DFT results

compound & space group & case & expt. & method & remark & surface energy [J m-2] \\
\hline
Cu2GeTe3 & Imm2 & (100) surface, 6.4 Å film & - & rev-vdW-DF2 & doubtful: it includes the strain energy of another functional's geometry & 0.4 \\
GaAl$_{2}$P$_{3}$ & I$\bar{4}$m2 & (100) slab, film 5.8 angstroms in thickness & - & LDA & doubtful: it includes the strain energy of another functional's geometry & 1.1 \\
tetragonal silicon disulfide & I$\bar{4}$2d & (110) slab, film 5.7 angstroms in thickness & - & PBE+D3(BJ) & doubtful: it includes the strain energy of another functional's geometry & 0.8 \\
PdTe2 & P-3m1 & (10-10) surface, 10.6 Å film & - & PBE & - & 0.3 \\
marcasite-type ruthenium diantimonide & - & (010) slab, film 16.7 angstroms in thickness & - & r²SCAN & - & 1.2 \\
WC & P63mc & (11-20) surface, 9.4 Å film & WC (P-6m2): mean surface energy 2.8 J/m² & PBE & - & 2.0 \\
NbMoAs$_{4}$ & C2/m & (100) slab, film 4.2 angstroms in thickness & - & PBEsol & doubtful: it includes the strain energy of another functional's geometry & 0.8 \\
Ga$_{3}$AsSb$_{2}$ & I$\bar{4}$m2 & (100) slab, film 6.3 angstroms in thickness & - & PET-OMat-S (machine-learned potential) & - & 0.5 \\
Ti$_{4}$CrFe$_{2}$Ni & R3m & (11$\bar{2}$0) slab, film 6.3 angstroms in thickness & - & PBE & doubtful & 2.4 \\
ordered Mg$_{0.6}$Cd$_{0.4}$O & Immm & (010) slab, film 8.9 angstroms in thickness & - & r2SCAN+D3(BJ)-ATM & - & 1.0 \\
cristobalite silica & P4$_{1}$2$_{1}$2 & (001) slab, film 8.5 angstroms in thickness & SiO2 (amorphous): mean surface energy 0.27 J/m² (surface enthalpy) & r2SCAN+rVV10 & doubtful: it includes the strain energy of another functional's geometry & 2.4 \\
TiTaC & Imma & (110) surface, 8.7 Å film & - & PBEsol & - & 2.4 \\
PtIn2 & Fm-3m & (110) surface, 11.3 Å film & - & PBEsol & - & 1.0 \\
ZrTiO4 & P2/c & (001) surface, 10.2 Å film & - & SevenNet-0 (machine-learned potential) & - & 0.9 \\
ordered Hf$_{0.5}$Ti$_{0.5}$O$_{2}$ & P2$_{1}$ & (001) slab, film 10.1 angstroms in thickness & - & LDA & doubtful: it includes the strain energy of another functional's geometry & 2.8 \\
Fe$_{2}$Co & Fmmm & (010) slab, film 6.0 angstroms in thickness & - & PET-OMat-S (machine-learned potential) & - & 2.4 \\
Ga$_{2}$AlAs$_{2}$Sb & P3m1 & (11$\bar{2}$0) slab, film 10.3 angstroms in thickness & - & MACE-MPA-0 (machine-learned potential) & - & 0.5 \\
LiMgAs & P4/nmm & (100) slab, film 7.9 angstroms in thickness & - & rev-vdW-DF2 & doubtful: it includes the strain energy of another functional's geometry & 0.9 \\
manganese bismuth & P6$_{3}$/mmc & (10$\bar{1}$0) slab, film 11.0 angstroms in thickness & - & PBEsol & - & 0.9 \\
ordered ZnSe$_{0.5}$Te$_{0.5}$ & P3m1 & (11$\bar{2}$0) slab, film 6.1 angstroms in thickness & - & PET-OMAD-S (machine-learned potential) & - & 0.3 \\
CoNiAl$_{2}$ & P4/mmm & (110) slab, film 8.0 angstroms in thickness & - & PBEsol & - & 2.1 \\
Zn$_{6}$TeS$_{2}$Se$_{3}$ & C2 & (100) slab, film 11.9 angstroms in thickness & - & PET-OMat-S (machine-learned potential) & - & 0.4 \\
CaPbTe2 & R-3m & (11-20) surface, 4.5 Å film & - & RPBE & doubtful: it includes the strain energy of another functional's geometry & 0.2 \\
monoclinic KO3Cl & P21/m & (010) surface, 8.4 Å film & - & PBE+D3 & - & 0.3 \\
Au$_{3}$Bi & Pmmn & (100) slab, film 11.6 angstroms in thickness & - & LDA & doubtful: it includes the strain energy of another functional's geometry & 1.0 \\
alpha-tungsten diphosphide & - & (100) slab, film 11.2 angstroms in thickness & - & PBE & - & 1.5 \\
SrLa & P-6m2 & (11-20) surface, 7.7 Å film & - & PBE & doubtful: it includes the strain energy of another functional's geometry & 0.5 \\
MoNi & P4/mmm & (101) slab, film 10.7 angstroms in thickness & - & PBE & doubtful: it includes the strain energy of another functional's geometry & 2.2 \\
NbMo$_{2}$ & Fmmm & (100) slab, film 8.0 angstroms in thickness & - & PET-OMAD-S (machine-learned potential) & - & 3.3 \\
CuGaSSe & Cc & (010) slab, film 11.5 angstroms in thickness & - & SevenNet-l3i5 (machine-learned potential) & - & 0.4 \\
PdTeSe & P3m1 & (11$\bar{2}$0) slab, film 3.9 angstroms in thickness & - & r2SCAN+rVV10 & doubtful: it includes the strain energy of another functional's geometry & 0.6 \\
Co$_{2}$ZrSi$_{2}$ & I4/mmm & (100) slab, film 7.4 angstroms in thickness & - & PBE & - & 2.7 \\